DFT results

When an O vacancy near the interface of amorphous SiO₂ on monolayer MoS₂ (distance to interface 1 = 7.5 Å, in a-SiO₂, Si coordination number 2) is calculated with HSE06+D3(BJ) (remark: one site in one model; one charge is only metastable; this method missed its lab check), the thermodynamic charge transition level ε(+1/0) relative to the valence band maximum of monolayer MoS₂ is -1.43 eV, the (+1/0) defect level below E_C of 1L MoS₂ is 3.55 eV, the (+1/0) charge transition level above the VBM of amorphous SiO₂ is 1.31 eV and the (+1/0) charge transition level below the CBM of amorphous SiO₂ is 6.17 eV.
When an S vacancy near the interface of amorphous Al₂O₃ on monolayer MoS₂ (located in the single layer of MoS₂, 1.5 Å off interface #1) is calculated with r²SCAN+rVV10 (remark: one site in one model; one charge is only metastable; a broken-symmetry spin state; the same calculation in HSE06 missed its lab check), the thermodynamic charge transition level ε(-1/-2) relative to the valence band maximum of monolayer MoS₂ is 1.83 eV.